Cr4GeC2As (space group P-6m2, No. 187) | DFT-r2SCAN | incompressibility: 136 GPa
BaIrO3 (space group P63mc, No. 186) | DFT-r2SCAN | magnitude of e²qQ/h at the Ir site: 517 MHz | highest-frequency Ir NQR line: 258 MHz
MnCu6Sn (space group Amm2, No. 38) | r2SCAN+SOC | orbital moment μL of Mn for b-axis magnetisation: 0.013 μB | orbital magnetic moment of manganese with spins along c: 0.010 μB
Th2OsPt3Si4 (space group P-4m2), 189Os Mössbauer spectrum | DFT-r2SCAN | Os Mössbauer quadrupole coupling constant e²qQ: -22.01 mm/s | Vzz(Os): -30.9 ×10²¹ V/m² | asymmetry parameter of the electric field gradient at Os: 0.00
K7CaGd2B15O30 (space group R32, No. 155) | r2SCAN+SOC | orbital magnetic moment of gadolinium with spins along c: 0.016 μB | Gd orbital magnetic moment (spin quantization axis along a): 0.016 μB
KY2Ti2O5S2 (space group P4/mmm, No. 123) | DFT-r2SCAN | Curie temperature: 217 K
Sr2PtCu (space group Amm2, No. 38) | DFT-r2SCAN | Vzz(Pt): 14.7 ×10²¹ V/m² | asymmetry parameter of the electric field gradient at Pt: 0.51
CsTlHgBr4 (space group P21/m) | r2SCAN+rVV10 | Vzz(Hg): -12.3 ×10²¹ V/m² | asymmetry parameter of the electric field gradient at Hg: 0.06 | magnitude of e²qQ/h at the Hg site: 115 MHz | highest-frequency Hg NQR line: 57.6 MHz
Zr2TiPt (space group P4/mmm, No. 123) | DFT-r2SCAN | Vzz(Pt): -30.8 ×10²¹ V/m² | asymmetry parameter of the electric field gradient at Pt: 0.00
ZrNi4P2 (space group P42/mnm, No. 136) | DFT-r2SCAN | hyperbolic spectral bandwidth Δ(ħω): 0.00 eV
Sr8MgGa2 (space group C2/m, No. 12) | DFT-r2SCAN | Vzz(Mg): -0.46 ×10²¹ V/m² | asymmetry parameter of the electric field gradient at Mg: 0.56 | magnitude of e²qQ/h at the Mg site: 2.21 MHz | highest-frequency Mg NQR line: 0.628 MHz | asymmetry parameter of the electric field gradient at Ga: 0.46
RbPbSmBr6 (space group P-31c, No. 163) | DFT-HSE06 (remark: 4f levels left out) | calculated E_gap with SO coupling: 4.19 eV | calculated lowest direct bandgap including spin-orbit interaction: 4.20 eV
BaRh(SO4)2 (space group P-1, No. 2) | DFT-r2SCAN | magnetic moment per atom: 0.00 Bohr magnetons per atom
delafossite AgScO2, C-on-O substitution | r2SCAN with HSE06 band edges | charge-state transition level (4+/3+) referenced to the VBM: 1.14 eV
KMgPaTe3 (space group P21/m, No. 11) | r2SCAN+rVV10 | Vzz(K): 0.51 ×10²¹ V/m² | asymmetry parameter of the electric field gradient at K: 0.41 | Vzz(Mg): -0.51 ×10²¹ V/m² | asymmetry parameter of the electric field gradient at Mg: 0.95
Sr3WO6 (space group P21/c, No. 14), W-on-Sr antisite defect, 2a (0, 0, 0), allowed μi giving the lowest defect ΔHf | r2SCAN with HSE06 band edges (remark: further charges may be stable) | E_form at the VBM (q = +2): -4.43 eV
LaAgAu2Al2 (space group P-3m1, No. 164) | DFT-r2SCAN | Vzz(Au): 6.77 ×10²¹ V/m² | asymmetry parameter of the electric field gradient at Au: 0.00 | magnitude of e²qQ/h at the Au site: 89.6 MHz | highest-frequency Au NQR line: 44.8 MHz
SrBi6V4O20 (space group P-1, No. 2), free carriers (electrons) | HSE06+SOC (remark: The electrons are so heavy that they may hop rather than move in bands, which the calculation assumes) | maximum S²σ/τ at 300 K: 6.6 ×10¹⁰ W/(m K² s) | maximum S²σ/τ at 600 K: 6.3 ×10¹⁰ W/(m K² s) | maximum S²σ/τ at 900 K: 6.6 ×10¹⁰ W/(m K² s)
GeIr2Se5 (space group P2/m, No. 10) | HSE06+SOC | intrinsic Seebeck coefficient at 600 K with DOS scattering: -847 uV/K
T′-type La3Ni2O6 | r2SCAN+U | E_form: -2.82 eV/atom
K2AgMnBr6 (space group P21/c, No. 14) | DFT-r2SCAN | Curie temperature: 312 K | T_MFA: 374 K | Weiss temperature: 374 K | spin-wave stiffness constant D: 553 meV Å² | A_exch: 3.1 pJ/m
BaLaCr2O8 (space group C2) | DFT-r2SCAN | spin-wave stiffness constant D: 353 meV Å² | A_exch: 0.64 pJ/m
AgCSO3F3 (space group R-3, No. 148) | r2SCAN+rVV10 and r2SCAN | Froehlich coupling parameter of the electron polaron: 5.05 | electron polaron binding energy: 175 meV
AgInSe2(101) (I-42d) grown on ZnSnAs2(101) (I-42d), fit 2 | r2SCAN+rVV10 (remark: this method missed its lab check) | band offset VBM(AgInSe2) − VBM(ZnSnAs2): -0.24 eV | band offset CBM(AgInSe2) − CBM(ZnSnAs2): -0.17 eV
Cu3Al (space group P63/mmc, No. 194) | DFT-r2SCAN | minimum unscreened ħω_p over polarizations: 7.68 eV | lowest-energy plasmon: 13.83 eV
TiNiRuPt (space group Pmmm, No. 47) | DFT-r2SCAN | asymmetry parameter of the electric field gradient at Ni: 0.10
Y12Co6Ag (space group Im-3, No. 204) | DFT-r2SCAN | asymmetry parameter of the electric field gradient at Y: 0.30
Heusler Fe2VGe | r2SCAN+SOC | orbital magnetic moment of iron with spins along c: 0.035 μB | Fe orbital magnetic moment (spin quantization axis along a): 0.034 μB
zinc-blende GaAs, F at an interstitial site | DFT-HSE06 | charge-state transition level (+/−) referenced to the VBM: 0.16 eV | charge-state transition level (+/−) under the CBM: 1.19 eV
wurtzite ZnO (space group P63mc, No. 186), In-on-Zn substitution | r2SCAN with HSE06 band edges (remark: further charges may be stable) | charge-state transition level (+/0) referenced to the VBM: 2.49 eV; vs expt.: ZnO (P63mc): defect level below the conduction band 63.2 meV (for In, donor, Zn site)
Y3IrSi3 (space group C2/m, No. 12) | DFT-r2SCAN | Vzz(Ir): 13.3 ×10²¹ V/m² | asymmetry parameter of the electric field gradient at Ir: 0.72 | magnitude of e²qQ/h at the Ir site: 263 MHz | highest-frequency Ir NQR line: 142 MHz
TiRhPtZn (space group I-4m2) | DFT-r2SCAN | Vzz(Pt): 11.1 ×10²¹ V/m² | asymmetry parameter of the electric field gradient at Pt: 0.00